Computed values

Within DFT (r2SCAN), Zn2Au5 (#72) is found to have a mean atoms-in-molecules (AIM) charge on Au of -0.27 e and a mean atoms-in-molecules (AIM) charge on Zn of 0.67 e.
Sr2Ta2O7 (Cmc21) was studied in DFT (r2SCAN), where its single-crystal elastic constant C44 equals 44.1 GPa, its single-crystal elastic constant C55 equals 106 GPa and its single-crystal elastic constant C66 equals 71.0 GPa.
Within DFT (r2SCAN), Au3Cu4 (#139) is found to have a mean atoms-in-molecules (AIM) charge on Cu of 0.23 e and a mean atoms-in-molecules (AIM) charge on Au of -0.31 e.
Within DFT (r2SCAN), Zn17MgSr (#160) is found to have an average volume per atom of 15.8 Å³/atom.
Ga12FeMn (#6) was studied in DFT (r2SCAN), where its d_NN(Fe–Ga) equals 2.43 angstrom and its d_NN(Mn–Ga) equals 2.45 angstrom.
La4AsS3 (#221) was studied in r2SCAN+rVV10, where its σ_abs/V for a small spherical nanoparticle in water at λ = 400–700 nm equals 18 μm²/μm³ and its σ_abs/V for a small spherical nanoparticle in water at λ = 700–1350 nm equals 29 μm²/μm³.
Within r2SCAN shifted to the HSE06 gap, Ta2Zn4O9 (#165) is found to have a n(0) of 2.05, an electronic part of the relative permittivity (ε_el) of 4.19, a n(589 nm) of 2.09, a long-wavelength refractive-index anisotropy of 0.089, a refractive-index anisotropy at 589 nm of 0.097 and an Abbe no. of 38.
Within r2SCAN+rVV10 shifted to the HSE06 gap, Hg(NO3)(OH) (mercury(II) hydroxide nitrate) (#14) is found to have a n(0) of 1.82, an electronic part of the relative permittivity (ε_el) of 3.32, a n(589 nm) of 1.86, a long-wavelength refractive-index anisotropy of 0.187, a refractive-index anisotropy at 589 nm of 0.199 and an Abbe no. of 33.